Within HISS, near-interface O interstitial in the m-HfO2(001)/a-SiO2 stack (2.3 Å into the monoclinic HfO2 from interface 2, bonded to 3 Hf at charge 0, bonded to 3 Hf at charge -2) (remark: one site in one model; shallow levels aren't counted; the defect moves or rebonds away from this site; its depth differs with its charge) is found to have a stable charge with the Fermi level at the VBM of monoclinic HfO2 of 0.00 e and a stable charge with the Fermi level at the CBM of monoclinic HfO2 of -2 e.